Task: estimate the rev-vdW-DF2 result for a sheet of CrBr3 (space group R-3) (2 layers).
Answer: electron affinity 4.91 eV

Task: estimate the DFT-PBEsol result for the (11-20) surface of In2AlAs2Sb (space group P3m1) (6.5 Å film).
Answer: electron affinity 4.66 eV

Task: estimate the DFT-PBEsol result for the (100) surface of Sr2CN2Cl2 (space group C2/m) (4.8 Å film).
Answer: electron affinity 1.66 eV

Task: estimate the DFT-r2SCAN result for the (11-20) face of rhombohedral magnesium cadmium sulfide MgCdS2 (space group No. 166) (d_slab = 3.8 Å).
Answer: electron affinity 3.86 eV